When ScSeS(1 0 0) (P1̄) (d_slab = 3.7 Å) is calculated with HSE, the calculated VBM–CBM gap is 1.47 eV.